Simulation summary

Formula	Symmetry	System	Theory	Remark	Result
unsupported (-111) nanosheet comprising 4 cationic layers of m-ZrO2 (P21/c)	-	bare	r2SCAN+rVV10	the same calculation in HSE06 missed its lab check; the k-mesh can miss a band edge	ionisation energy I from bulk E_v (mean of top and bottom faces) 7.16 eV
V_OH defect (one H inside an O vacancy) in a-In-Ga-Zn-O with In:Ga:Zn = 3:1:1	-	-	r2SCAN	a learned potential made the glass; not checked against measurements; leaves out levels buried in the valence band; some of its traps are shallow in r2SCAN, and may ionise in a larger cell	standard deviation among sites of the filled Kohn-Sham defect level, charge state -1 0.26 eV
gaseous MoF2(OH)	-	name: difluoro(hydroxo)molybdenum	r2SCAN-D4//ωB97X-D3(BJ)	not checked against measurements	vertical ionisation energy (VIE) 9.06 eV; adiabatic ionisation energy 8.51 eV; vertical EA 0.74 eV
polar orthorhombic (Pca21) ZrO2 with Ti on 6.25% of the cation sites	-	(001) film at +2% biaxial strain, one quasi-random Zr30Ti2O64 cell	PBEsol	not checked against measurements	mean strain-clamped static permittivity, electronic plus ionic 31.2; clamped out-of-plane dielectric constant of the film (static) 32.7; one third of the trace of the optical dielectric tensor 5.60; ε_a at fixed strain (static, long axis) 24.6; static dielectric constant along b at fixed strain 36.3; clamped static relative permittivity along the polar axis c 32.7
Rh	Fm-3m	in tension along [110], other stresses relaxed	r2SCAN	-	volume change at 1% tensile strain 0.5 %; volume change at 2.5% tensile strain 1.3 %; volume change at 5% tensile strain 2.4 %; volume change at 7.5% tensile strain 3.3 %; volume change at 8.8% tensile strain 3.6 %; volume change at 10% tensile strain 3.9 %
amorphous multicomponent oxide with In, Ga and Zn cations in a mole ratio of 4:2:3	-	O atom (bonded to 3 In and 1 Zn at 2.04 to 2.34 Å), defect-free, quenched sample 4	r2SCAN with semicore states	such values missed their lab check; a learned potential made the glass	¹⁷O NMR quadrupolar coupling parameter C_Q -0.68 MHz
TaNiB	Cmcm, no. 63	r2SCAN structure, axes c < a < b	r2SCAN+SOC	-	G/A (ballistic) across (001) 0.464 ×10¹⁵ S/m²; G/A (ballistic) across (100) 0.543 ×10¹⁵ S/m²; G/A (ballistic) across (010) 0.223 ×10¹⁵ S/m²; G/A (ballistic) across (110) 0.533 ×10¹⁵ S/m²; G/A (ballistic) across (101) 0.507 ×10¹⁵ S/m²; G/A (ballistic) across (011) 0.454 ×10¹⁵ S/m²
dissociative electron capture by gaseous SbCl3(OH2) to form atomic chlorine and SbCl2(OH2)⁻ (a loose cluster of fragments)	-	-	PBE0-D3(BJ)//ωB97X-D3(BJ)	not checked against measurements; a ground state's spin is unsure	0 K thermochemical threshold energy 1.43 eV
amorphous multicomponent oxide with In, Ga and Zn cations in a mole ratio of 2:1:1	-	O atom (neighbours In at 2.11 Å (which has 5 O), In at 2.12 Å (6 O), In at 2.21 Å (5 O), In at 2.32 Å (6 O)), defect-free, quenched sample 4	LAK ΔSCF on r2SCAN geometries	not checked against measurements; a learned potential made the glass	O 1s binding energy relative to the average for oxygen in the defect-free film 0.12 eV
one Fe atom on free-standing monolayer 1T-HfS2 with one S vacancy in the upper face	-	-	r2SCAN+rVV10	not checked against measurements; assumes that the spin changes freely	penetration barrier from above, relative to the landing site 1.51 eV; E_a for penetration of the sheet from below, from the landing site 1.70 eV
O vacancy with added F near the Si4O5N2/Si(001) interface	-	0.3 Å into the amorphous Si4O5N2 from interface 1	HSE06	one site in one model; its depth differs with its charge; not checked against measurements	E_b vs. free F atom (E_F = E_V of Si, positive if bound) 4.85 eV
amorphous HfO2 film surface with an areal OH density of 6.7/nm²	-	reaction C5H13O3Si* + H2O → C5H14O3Si + OH* at a full inhibitor layer of trimethoxy(propyl)silane (bound by Si(nPr)(OMe)3 + H* → SiC5H13O2* + CH4O; 2.5 per nm²), 1.19 nm² cell	r2SCAN+rVV10	this method missed its lab check on layers' densities and losses; one patch of a glass that a learned potential made	barrier height measured from the adsorbed state 0.88 eV; ΔE_TS (vs. separated reactants) 0.15 eV; ΔE, separated reactants → adsorbed products -0.09 eV; overall reaction energy, separated reactants to separated products 0.92 eV; desorption energy of the gaseous by-product 1.01 eV
bare Ru(0001)	-	reaction [CH3S]* + HfCp(NMe2)3 → NMe2* + [CH3S]Hf(C5H5)(NMe2)2 (HfCp(NMe2)3 = (cyclopentadienyl)tris(dimethylamido)hafnium) at a full inhibitor layer of methanethiol (bound by MeSH → CH3S* + ½ H2; 6.3 per nm²), 1.57 nm² cell, gas at 10 Pa	transition-state theory on optB88-vdW//r2SCAN+rVV10	not checked against measurements; from a constrained structure, not a true saddle; the final products' energy is unknown; with estimated vibrations	log10 of the net rate per site in s⁻¹ at 150 °C, ignoring competing reactions -36.5; log10 of the net rate per site in s⁻¹ at 250 °C, ignoring competing reactions -30.9; log10 of the net rate per site in s⁻¹ at 350 °C, ignoring competing reactions -27.0
bare Si(111), with adatoms and rest atoms (2×2)	-	etch step Cl2(g) → 2 Cl (each on 1 Si) (Cl2 breaking its Cl-Cl bond), 1.54 nm² cell	r2SCAN+rVV10	not checked against measurements; no saddle was found	barrier height measured from the initial state of the reaction path 0.00 eV
the aqueous cleavage of the Sn-O bond of Sn(OH)3-OSn(OH)3 (a cluster model of SnO2) by acid hydrolysis with H3O⁺	-	2 further explicit waters, etchant at 1 mol/L, hydrolysis	PBE0-D3(BJ)/SMD//B3LYP-D4	this method missed its lab check; the metal has fewer neighbors than in many solids, so may react far more easily than its film; the metal may hold too few waters; ωB97M-V's barriers on metals are below measured ones; forms with a further bridge, which can be much lower, were left out	ΔG‡(25 °C, largest rise from reactants or any earlier minimum) 50.6 kJ/mol; log10 of the Eyring rate constant per bond (s⁻¹) at 25 °C and 1 M etchant 3.9
surface reaction CH3CH(CH3)NC(CH3)O* + O* ⟶ CH3C(CH3)NC(CH3)O* + OH* on the Cu(111) slab	-	-	r2SCAN+rVV10//rev-vdW-DF2	not checked against measurements	ΔE_rxn (species adsorbed separately) 0.26 eV
LiTaO3	R3c, no. 161	(11-20) facet, LiNbO3-type structure, 15.4 Å slab, relaxed in the 1×1 cell, a cut that shares one atomic plane's atoms between the two sides, with Li and Ta outermost on both sides	r2SCAN	may depend on the slab's thickness; the slab may have begun to change phase, so it may depend on the thickness; may be a surface state	ionization energy from the highest occupied level 7.47 eV
polar orthorhombic (Pca21) ZrO2 with Y on 6.25% of the cation sites, Sc on 6.25% of the cation sites and compensating vacancies on 3.12% of the O sites	-	stress-free, one quasi-random Zr28Y2Sc2O62 cell, uniform polarization reversal with oxygen crossing the cation planes, through Pbcm	LDA	not checked against measurements; a more distorted form of the stress-free polar phase is lower	activation barrier for ferroelectric switching 141.3 meV per formula unit; total energy change on polarization reversal with the dopant configuration frozen -3.7 meV per formula unit; spontaneous polarisation along c, taken as half the switched charge 72.2 μC/cm²
am-Al2O3 with a surface OH concentration of 7.2 per nm²	-	O atom (bonded to C, and to Al of the surface) of intact adsorbed acetone, coverage 0.90 per nm²	PBEsol ΔSCF on r2SCAN+rVV10 geometries	one small patch, and a learned potential made the glass; the surface is metastable, as it has a lower form; less sure, as electrons probably drifted into a level that the hole pulls down	O 1s XPS peak position on a binding-energy scale zeroed at the adsorbate-free surface's vacuum level and calibrated with one measured line 538.52 eV; XPS chemical shift of O 1s from the substrate component 2.48 eV
AlBrI2 on Al-terminated Al3Ti(110)	-	-	detailed balance with unit sticking on optB88-vdW//rev-vdW-DF2	the same calculation in rev-vdW-DF2 missed its lab check on binding energies	log10(k_des/s⁻¹) at 200 °C -6.5; log10(k_des/s⁻¹) at 300 °C -2.3; log10(k_des/s⁻¹) at 400 °C 0.5
Si_3≡C• defect near the interface of SiO2 on the polar faces of 4H-SiC	-	0.8 Å into the 4H-SiC from interface 2, the C face, (000-1), of 4H-SiC against SiO2, total charge 0, reaction: C• + H2O → C-OH + H	HISS	one path at one site in one model; not checked against measurements	E_IS relative to neutral DB + H2O(g) 0.47 eV; transition-state energy relative to the isolated neutral dangling bond and gas-phase H2O 3.16 eV; final-state energy, E_FS, with the bare neutral dangling bond and H2O in the gas phase as the energy zero 2.12 eV
H at an interstitial site in amorphous In-Ga-Zn oxide (In:Ga:Zn = 5:1:3 at. ratio)	-	168-atom sample no. 2	DD-PBE0 + transition-state theory with r2SCAN prefactors	a learned potential made the glass; the activation energy is too high, to judge by measurements	log10 D (cm²/s) at 100 °C, q = +1 -22.3; log10 D (cm²/s) at 200 °C, q = +1 -17.5; log10 D (cm²/s) at 300 °C, q = +1 -14.5; log10 D (cm²/s) at 400 °C, q = +1 -12.4
aqueous conversion of [InCl4(H2O)2]⁻ (distorted octahedral, singlet) to [InCl4]⁻ (tetrahedral, singlet)	-	balanced by liquid water	LC-ωPBE-D3(BJ)/SMD//B3LYP-D4 with no outer waters	not checked against measurements	ΔG°(25 °C) -23.3 kJ/mol
Si2H6 on Si-terminated TaSi2(10-12)	-	-	optB88-vdW//rev-vdW-DF2	the same calculation in rev-vdW-DF2 missed its lab check on binding energies; an adsorbate has partly split	adsorption free energy in the harmonic approximation at 200 °C and 10 Pa 0.14 eV; adsorption free energy in the harmonic approximation at 300 °C and 10 Pa 0.41 eV; adsorption free energy in the harmonic approximation at 400 °C and 10 Pa 0.68 eV
antipolar orthorhombic Pbca ZrO2 with a cerium cation fraction of 6.25%	-	clamped to the polar phase's (001) plane at 0% biaxial strain, in its own lowest orientation, one quasi-random Zr30Ce2O64 cell	r2SCAN+rVV10	-	cell volume normalized per cation site 34.07 Å^3; (σ_xx + σ_yy)/2 with z along the plane normal, tensile positive -0.4 GPa
second transition state of F⁻ attack on the SiO2 model cluster Si(OH)F2-OSi(OH)3 in aqueous solution (Si–O cleavage pathway)	-	3 further explicit waters, etchant at 1 mol/L, associative path; at this point: Si-O forms	ωB97M-V/SMD//B3LYP-D4	-	WBI of the Si–O bond to the leaving group 0.61; IAO net charge q(Si) of the central atom 1.99 e; intrinsic atomic orbital (IAO) charge of the departing oxygen -1.04 e; forming-bond Si–O Wiberg index 0.06
gas-phase dissociative electron attachment e⁻ + W(O)Me → WO⁻ + CH3	-	-	B2GP-PLYP-D3(BJ)//ωB97X-D3(BJ)	not checked against measurements	0 K thermochemical threshold energy 1.79 eV
InGaZnO4	P2/m, no. 10	substitutional aluminum on the gallium site neighboring a missing oxygen atom, Ga and Zn ordered in rows, charge +2, C1 symmetry, local vibrational mode: the 4th highest of 4, mostly of atoms other than the defect's Al	r2SCAN	its lab check passed, but had no case like this; the structure may be metastable in r2SCAN; may lie within the host's longitudinal optical band	mode frequency (harmonic) 711 cm-1
clean Mo(110)	-	C atom (bonded to 3 H and C) of intact adsorbed EtI, coverage 0.89 per nm²	r2SCAN on r2SCAN+rVV10 geometries	at best metastable, as a reacted form is lower	Bader atomic charge q(C) in the electronic ground state -0.02 e; net Bader charge of the core-ionized carbon atom, core-hole charge included -1.14 e; increase in the adsorbate's Bader electron population with the core hole (an overestimate of the charge transfer) 0.58
isolated system of one neutral tellurium atom and one neutral lutetium atom	-	lowest electronic state found, relative to the separate atoms	scalar-relativistic Hartree-Fock	not checked against measurements	E_int at R = 0.4 Å 8126.8 eV; E_int at R = 0.45 Å 5581.5 eV; E_int at R = 0.5 Å 3955.3 eV; E_int at R = 0.6 Å 2145.5 eV; E_int at R = 0.7 Å 1229.2 eV; E_int at R = 0.8 Å 726.7 eV
gaseous Ir(hfac)(CO)2	-	name: dicarbonyl(hexafluoroacetylacetonato)iridium	ωB97M-V//ωB97X-D3(BJ)	-	E(cation, optimized) − E(cation, neutral geometry) -0.25 eV; anion relaxation energy (E_relaxed − E_neutral geometry) -0.36 eV
gas-phase reaction IrCp(CO)(PF3) → IrCp(PF3) + CO	-	-	a collision-limit estimate on r2SCAN-D4//PBE0-D3(BJ)	not checked against measurements	log₁₀ of the upper-bound high-pressure-limit rate coefficient in s⁻¹ at 200 °C -15.5; log₁₀ of the upper-bound high-pressure-limit rate coefficient in s⁻¹ at 300 °C -9.6; log₁₀ of the upper-bound high-pressure-limit rate coefficient in s⁻¹ at 400 °C -5.4